Calculated properties

With HSE, we obtain for K$_2$HfCl$_2$I$_4$ (space group No. 12) a calculated direct band gap of 3.199 eV.